DFT results

Task: estimate the r2SCAN result for Fe at the bcc Mo Σ5 (210)[001] symmetric tilt GB (replacing Mo at the most compressed boundary site, coverage of one solute atom per 0.89 nm²) (remark: this method missed its lab check).
Answer: segregation energy from a substitutional site in bulk Mo (negative if bound) -0.39 eV